Formula & Space group & System & Functional & Remark & Result \\
\hline
alpha-quartz silicon(IV) oxide & - & Sn$_{\mathrm{Si}}$–C$_{\mathrm{Si}}$ center, ground-state configuration in each charge state & DD-r²SCAN & the supercell may bias an open shell's anisotropy; not checked against measurements & lowest eigenvalue of the elastic dipole tensor in charge state +1, with the Fermi level at the VBM (positive for lattice expansion) -7.2 eV; middle eigenvalue of the elastic dipole tensor, charge state +1, E$_F$ at the valence band maximum (positive for lattice expansion) 0.6 eV; highest principal component of the elastic dipole tensor, P$_{max}$ (charge state +1, Fermi level at the valence band maximum, positive for expansion of the host) 6.3 eV \\
gas-phase dissociative electron attachment e⁻ + Mg(OH)(Me-amd) → Mg(Me-amd)⁻ + OH & - & Me-amd: N,N'-dimethylacetamidinato & CCSD(T)//ωB97X-D3(BJ) & not checked against measurements & thermochemical threshold at 0 K 4.43 eV \\
Co_6/m-HfO$_2$(-111) with 2.3 terminal OH/nm² and 2.3 bridging OH/nm² & - & unreacted with the surface & HSE06+D3(BJ)//r²SCAN+rVV10 & the same calculation in r2SCAN+rVV10 missed its lab check; rests on an intact structure that is metastable against reacting with the surface; the program warned about an electronic state & E$_{upright}$/heaped − E$_{flat}$ -0.27 eV \\
Si(100)-(2×1), with one Cl on each dimer atom & - & etch step FNO(g) → F (held as an anion, near the surface but with no covalent bond to it) + NO (near the surface, with no covalent bond to it), with none of the surface's bonds parted, where the NO is held as a cation (the first reaction of FNO near the Si-Si back bond of (*Si)2(*SiCl)SiCl), 1.18 nm² cell & r²SCAN+rVV10 & its k-points omit Γ, so the gap may be too wide; the saddle may be that of another motion & computed energy gap E$_g$ of the thin slab with its surface states at the transition state 0.31 eV \\
aqueous cleavage of the Ti-N bond of Ti(NH2)3-NHTi(NH2)3 (a cluster model of a nitrogen-rich nitride of Ti) by HO2⁻ (keeping its O-O bond) & - & alternative path (not the lowest found) with the incoming ligand adding to the metal first, 3 extra explicit waters, 1 M etchant & r²SCAN-D4/SMD//B3LYP-D4 & this method missed its lab check; the metal has fewer neighbors than in many solids, so may react far more easily than its film; the metal may hold too few waters; ωB97M-V's barriers on metals are below measured ones; forms with a further bridge, which can be much lower, were left out & Gibbs energy of activation at 25 °C taken as the largest increase from the reactants or any preceding minimum 38.4 kJ/mol \\
freestanding (101)-oriented nonpolar Pbcn Hf$_{0.5}$Zr$_{0.5}$O$_2$ thin film with a thickness of 8 cation layers & - & indexed using lattice parameters 4.9, 5.7 and 5.2 Å, alternating planes of hafnium and zirconium, uptake of 2 H$_2$O per 41 Å² cell on each face & r²SCAN+rVV10 & not checked against measurements; it may have no barrier to the lower form; only metastable & energy measured from the monoclinic (P21/c) bulk and a reservoir of free H$_2$O at 0 K 254.3 meV per cation; relative energy (vs. this slab's lowest-energy structure found) 11 meV per cation \\
an N dangling bond (backed by two Al and one Ga) with Se in place of the N near the interface of Si3N4 on the polar faces of Al0.25Ga0.75N & - & 1.0 Å into the Al0.25Ga0.75N from interface 2, the N face, (000-1), of Al0.25Ga0.75N against Si3N4 & HSE & one site in one model; not checked against measurements & passivation reaction energy (negative if exothermic) exchanging atoms with trigonal Se and N2 molecules (Fermi level at mid-gap of Al0.25Ga0.75N) -0.77 eV \\
β-gallium sesquioxide & No. 12 & As$_{\mathrm{Ga}}$ defect, on Ga bonded to 6 O at 2.00 Å on average, magnetization 1 μB per cell at charge +1 and 0 μB per cell at charge 0, not the lowest-energy form at charge +1 & DD-r²SCAN & one charge is never the lowest (negative U); such barriers missed their lab check, and real ones can be far lower & E$_b$,n (classical, CC diagram, q = +1 before capture) 0.16 eV; ΔE$_b$ for e⁻ capture (Marcus), initial charge state +1 0.12 eV \\
bilayer of GaSe-type GaInSe2 (Se-Ga-In-Se from the bottom) on ZrSe2 in AbC BaaB stacking & - & site letters run upward, cations lowercase and anions uppercase, layers constrained to equal in-plane lattice constants & rev-vdW-DF2 & not checked against measurements; sensitive to the choice of valence shells & energy relative to AbC AccA stacking 14.94 meV per unit cell; interlayer spacing d (between the facing atomic planes) 3.153 angstrom \\
(-111)-oriented β-ZrF$_4$ surface & - & reaction ZrH3* + F* + H2(g) → ZrH4* + HF(g) at a top Zr atom (originally bonded to 6 F), lateral cell area of 1.80 nm² & HSE06-D3(BJ)//r²SCAN+rVV10 & not checked against measurements & reaction energy ΔE for taking up the ligand 1.31 eV \\
amorphous phase of In-Ga-Zn-O with 1:3:6 cation stoichiometry & - & Zn atom (bonded to 4 O; 2.72 Å from the defect) at an O vacancy (charge 0; the missing O was bonded to 1 Ga and 3 Zn; nearest metals Ga at 1.6 Å, Zn at 1.7 Å, Zn at 1.8 Å, Zn at 2.7 Å and Zn at 3.0 Å) & LAK on r²SCAN geometries & such values missed their lab check; a learned potential made the glass & ⁶⁷Zn quadrupole coupling constant (C_Q) 27.9 MHz \\
monoclinic BiSbTe$_3$ & No. 10 & Si$_{\mathrm{Bi}}$ defect, chemically ordered alloy & r²SCAN+rVV10 with HSE06 band edges & a charge may not be stable; a further charge may be stable; this method missed its lab check & most positive stable charge state 1 e; lowest value of q among the stable charge states -1 e \\
wurtzite GaN co-doped with Be (8.33% of cation sites) and Hf (8.33% of cation sites) & - & 0 GPa, Ga$_{40}$Be$_4$Hf$_4$N$_{48}$ quasirandom supercell, single configuration & r²SCAN+rVV10 & - & mean Bader net atomic charge on gallium 1.66 e; mean Bader net atomic charge on beryllium 1.73 e; mean Bader net atomic charge on hafnium 2.32 e; mean Bader net atomic charge on nitrogen -1.72 e \\
bare (0001)-oriented cobalt surface & - & surface Co atom (bonded to 9 Co, and to N of the adsorbate; 0.1 Å above the adsorbate-free surface's top heavy atom; one of 3 alike) beside the adsorbed product of the step NMe2* → NMe* + CH3* (earlier: NMe2 is adsorbed alone), coverage 1.19 × 10¹⁴ cm⁻² & PBEsol ΔSCF on r²SCAN+rVV10 geometries & its lab check passed, but had no case like this; its calibration, in a metal, may not carry over; the product may have lower forms; about the mean of a spin-split line & Co 2p3/2 BE (vs. E$_F$, one-point calibration to experiment) 778.31 eV \\
HfI$_3$(a) → HfI$_2$(a) + I(a) on HfN(100)-Hf/N & - & - & harmonic transition-state theory on optB88-vdW//rev-vdW-DF2 & the same calculation in rev-vdW-DF2 missed its lab check on barriers & log₁₀ of the forward rate constant k$_f$ (s⁻¹) at 200 °C 10.8; log₁₀ of the forward rate constant k$_f$ (s⁻¹) at 300 °C 11.1; log₁₀ of the forward rate constant k$_f$ (s⁻¹) at 400 °C 11.3; log10 of the reverse rate constant in s⁻¹ at 300 °C, per site at unit coverages 9.7 \\
a 6-atom Rh cluster on bare hexagonal La2O3(0001) & - & lowest form found, unreacted with the surface & HSE06+D3(BJ)//r²SCAN+rVV10 & the same calculation in r2SCAN+rVV10 missed its lab check & E$_b$/n relative to isolated adatoms (positive = attractive) 1.23 eV; E$_{bind}$ per atom, free-atom reference (positive = stable) 3.36 eV; splitting energy into 4-atom + 2-atom adsorbed clusters 2.85 eV \\